According to phonons alone in PBEsol, at 300 K, Hf$_2$GaSbTe$_2$ (P-4m2) has a 300 K mean free path of conduction electrons of 19.5 nm.
At the phonons alone in PBEsol, at 300 K level, AgBa (Cmcm) shows a 300 K mean free path of conduction electrons of 7.5 nm.
According to phonons alone in PBEsol, at 300 K, HfSrP$_2$ (R-3m) has a 300 K mean free path of conduction electrons of 15.6 nm.
According to phonons alone in r2SCAN, at 300 K, GaNbIr$_2$ (I4/mmm) has a 300 K mean free path of conduction electrons of 9.2 nm.
At the phonons alone in r2SCAN, at 300 K level, ScMo2 (Fd-3m) shows a 300 K mean free path of conduction electrons of 3.6 nm.
According to phonons alone in PBEsol, at 300 K, Al$_2$ZnHf (P4/mmm) has a 300 K mean free path of conduction electrons of 22.9 nm.
At the phonons alone in PBEsol, at 300 K level, NaRuP (P4/nmm) shows a 300 K mean free path of conduction electrons of 16.5 nm.
According to phonons alone in PBEsol, at 300 K, Zr$_2$PI$_2$ (P-3m1) has a 300 K mean free path of conduction electrons of 8.2 nm.